Computed values

Formula, Symmetry, System, Theory, Remark, Result, measured
NbO6Pb2Sc, "Amm2, #38", -, MACE-MPA-0 (machine-learned potential), -, bulk modulus K 93 GPa, -
AgCo2Pd, "P-6m2, #187", -, MACE-MPA-0 (machine-learned potential), -, average volume per atom 14.1 Å³/atom, -
BiCs2O4P, "C2, #5", -, PBE+U, doubtful, mh* (harmonic average over directions) 3.592 m_e, -
As5O12P3, "P1, #1", -, PBE+D3(BJ), doubtful, mh* (harmonic average over directions) 4.180 m_e, -
C4Si3Sn, "P3m1, #156", +2% equibiaxial strain in (0001), PET-OMat-S (machine-learned potential), -, average volume per atom 12.3 Å³/atom, -
Nb4S5Se3, P3m1, "+3% biaxial strain in the (0001) plane, other dimensions held", r2SCAN+D3(BJ), -, mean distance to the closest neighbouring atom 2.539 Å; shortest Nb–neighbor distance in the first coordination shell 2.488 Å; longest Nb bond length in the first coordination shell 2.625 Å, -
O6Pb2SnTi, "Fm-3m, #225", -, WC, doubtful, mh* (harmonic average over directions) 0.800 m_e, -
Pb2CGe, P-4m2, -, MACE-MPA-0 (machine-learned potential), -, "elastic stiffness coefficient c44 23.17 GPa; Voigt-Reuss-Hill Poisson ratio ν_VRH 0.357; speed of sound (longitudinal, polycrystalline) 3.058 km s⁻¹; S-wave velocity of the polycrystalline material 1.442 km s⁻¹; Debye temperature derived from elastic moduli 165.3 K", -
O6Pb2RuZr, "P4/mmm, #123", -, r2SCAN+rVV10, doubtful: it includes the strain energy of another functional's geometry, E_f -1.97 eV atom⁻¹, -
AsB4N3, "P-43m, #215", -, GFN1-xTB (tight binding), -, lowest optical phonon frequency at Γ (imaginary shown as negative) 366.3 cm-1, -
WN, P63mc, +2% biaxial strain in the (0001) plane, r²SCAN, -, theoretical band gap Eg 0.00 eV, -
Co5Pd, "P-3m1, #164", -0.8% [1-100] uniaxial strain, PBEsol, -, "electronic density of states near the Fermi level (within about 0.4 eV) 0.964 states/eV per atom; spin polarization near the Fermi level -50.81 %; largest local spin magnetic moment μ_spin 1.801 Bohr magnetons; energy relative to the unstrained structure 0.668 meV per atom; σ (uniaxial, tension positive) -2.394 GPa", -
Hg5Se4Te, "Imm2, #44", -, PBEsol, -, theoretical band gap Eg 0.00 eV, -
CdHgS4Zn2, "P3m1, #156", +2% equibiaxial strain in (10-10), HSE06@PBE, -, theoretical band gap Eg 1.62 eV, -
rock-salt potassium chloride, "Fm-3m, #225", -1.2% equibiaxial strain in (001), GW (G0W0@PBE), -, theoretical minimum direct band gap 7.922 eV, "unstrained KCl (Fm-3m): band gap 8.7 eV (single crystal, direct)"
TiTaAl2, Amm2, -, PET-MAD-S 1.6 (machine-learned potential), -, lowest optical phonon frequency at Γ (imaginary shown as negative) 60.68 cm-1, -
Al2O6PbZr, "I-42m, #121", -, LDA, -, mh* (harmonic average over directions) 0.749 m_e, -
Al2B2N3As, Pmm2, -, PBE0, -, theoretical band gap Eg 2.56 eV, -
ZnSe, P63mc, on the lattice of ZnS, PBE, -, mean distance to the closest neighbouring atom 2.358 Å; ⟨d⟩ from the Se site to its 4 NNs 2.359 Å, -
AuBiSeTe, "R3m, #160", -, r²SCAN, doubtful: it includes the strain energy of another functional's geometry, E_f -0.09 eV atom⁻¹, -
Cr3Fe3Ir2, "P-6m2, #187", -, PBEsol, doubtful: it includes the strain energy of another functional's geometry, E_f -0.09 eV atom⁻¹, -
C5Ge6Si, "Cm, #8", 8 GPa, PBEsol, -, electronic density of states near the Fermi level (within about 0.4 eV) 0.192 states/eV per atom, -
Al4As3P, "Pmm2, #25", lattice fixed to that of Ga4PAs3, PET-MAD-S 1.6 (machine-learned potential), -, bulk modulus K 72 GPa, -
HZO (HfZrO4), "Cmmm, #65", +0.5% equibiaxial strain in (001), PBE, -, average volume per atom 13.0 Å³/atom, -
O8SiSnZn4, "F-43m, #216", -, PBEsol, doubtful, mh* (harmonic average over directions) 1.761 m_e, -
Ag3Al4La2Ni3, "Amm2, #38", -, MACE-MPA-0 (machine-learned potential), without LO-TO splitting, highest-frequency Γ mode without LO–TO splitting 335 cm-1, -
h-BN, P63/mmc, "+3% biaxial strain in the (0001) plane, other dimensions held", GW (G0W0@PBE), -, theoretical band gap Eg 4.72 eV, "unstrained BN (hexagonal, P63/mmc): band gap 5.8 eV (298 K)"
LaN2OTa, "Fmmm, #69", +1% [010] uniaxial strain, PBEsol, -, "energy relative to the unstrained structure 1.195 meV per atom; σ (uniaxial, tension positive) 3.103 GPa", -
ScIn3O6, R3, +3% biaxial strain in the (0001) plane, WC, -, energy relative to the unstrained structure 21.73 meV per atom; average in-plane stress (tensile positive) 8.964 GPa, -
Al3As4Ga, "Cc, #9", -, PBE0@PBE, -, theoretical minimum direct band gap 2.706 eV, "Ga0.25Al0.75As (alloy, F-43m): smallest direct gap 2.42 eV (300 K, Schottky barrier photoresponse)"
Ag2I3, "R-3c, #167", -, PBE+SOC, doubtful: it includes the strain energy of another functional's geometry, E_f -0.33 eV atom⁻¹, -
BiCuS2, "I-42d, #122", -, r2SCAN0, -, theoretical band gap Eg 1.64 eV, BiCuS2 (Pnma): band gap 1.65 eV